{"compound": "Y5SbAs4", "space_group": "Immm", "method": "r2SCAN", "atomic volume [Å³ per atom]": 26}
{"compound": "Pd2La2O3N", "space_group": "Fmmm", "method": "MACE-MPA-0 (machine-learned potential)", "remark": "without LO-TO splitting", "highest optical phonon frequency at Γ [cm^-1]": 637}
{"compound": "NaRbPH", "space_group": "P3m1", "method": "PBEsol", "softest optical mode frequency at q = 0 (negative if unstable) [cm^-1]": 83.46, "⟨ε∞⟩": 4.923, "orientationally averaged refractive index in the long-wavelength limit": 2.219}
{"compound": "LaMgGe2", "space_group": "P4/mmm", "method": "HSE06", "softest optical mode frequency at q = 0 (negative if unstable) [cm^-1]": 54.29}
{"compound": "RhRuMnHf", "space_group": "F-43m", "method": "PBEsol", "remark": "without LO-TO splitting", "highest optical phonon frequency at Γ [cm^-1]": 201}
{"compound": "Pb3GeSSe3", "space_group": "Cm", "system": "on the lattice of Pb3SnSSe3", "method": "HSE06", "calculated energy band gap [eV]": 1.1}
{"compound": "AlSe", "space_group": "Pnnm", "method": "DD-RSH-CAM", "calculated energy band gap [eV]": 2.6}
{"compound": "SnGa2Mn6Si3", "space_group": "Cmmm", "method": "MACE-MPA-0 (machine-learned potential)", "transverse elastic wave velocity in the polycrystal [km/s]": 2.720, "θD from elastic constants [K]": 383.1}
{"compound": "BiAuSrBa", "space_group": "F-43m", "method": "LDA", "CBM effective mass [m0]": 0.10}
{"compound": "Ta3NbW2C3", "space_group": "P3m1", "method": "HISS", "calculated energy band gap [eV]": 0.0}
{"compound": "GaSb3Se4Te2", "space_group": "R3m", "system": "biaxially strained by +0.8% in the (0001) plane", "method": "rev-vdW-DF2", "calculated energy band gap [eV]": 0.0}
{"compound": "brookite TiO2", "space_group": "Pbca", "system": "+1.6% uniaxial strain along [001]", "method": "M05-2X", "calculated energy band gap [eV]": 7.4, "experimental value": "unstrained TiO2 (brookite, Pbca): band gap 3.2 eV (direct)"}